Simulation summary

Q: What does RPBE//r²SCAN+rVV10 give for the reaction InCl3(NH3)2* + 3 H* (on O) → In vacancy holding 3 H + InCl3(NH3)2(g) at a top In atom (originally bonded to 5 O) on pristine bixbyite In2O3(111) surface (A = 1.78 nm² per surface cell) (remark: not checked against measurements)?
A: The desorption energy (E_des) of the etch product is 1.13 eV.

Task: estimate the ωB97M-V/SMD//B3LYP-D4 result for Si-Si bond cleavage by aqueous OH⁻ at SiH2-SiH2 in the SiH2(SiH2)5 ring cluster model of amorphous silicon (associative attack at 1 molar etchant, with 3 more water molecules included explicitly) (remark: this method missed its lab check).
Answer: ΔG of the product complex vs. separated reactants (25 °C) -59.2 kJ mol⁻¹

Task: estimate the r2SCAN result for an O atom (bonded to 1 In and 3 Zn at 1.99 to 2.37 Å) in amorphous 1:1:4 indium-gallium-zinc oxide (pristine structure from quench run 4) (remark: such values missed their lab check; a learned potential made the glass).
Answer: ¹⁷O NMR quadrupolar coupling parameter C_Q -2.85 MHz and EFG tensor asymmetry 0.80

Q: What does r²SCAN+rVV10 give for the band of the bend of OH bonded to two Hf and Mo (the lower in wavenumber of 2 such; one mode per cell) at the reacting site after the step Mo(CO)6 → Mo(CO)5* + CO on hydroxylated m-HfO2(-111) surface (OH coverage: 2.3 nm⁻² terminal, 2.3 nm⁻² bridging) (A_cell = 1.3 nm²) (remark: such values missed their lab check in r2SCAN+rVV10; the product may have lower forms)?
A: The harmonic vibrational wavenumber ν̃ is 1129 cm^-1 and the harmonic wavenumber ν̃ of the deuterated analogue (D instead of H) is 815 cm^-1.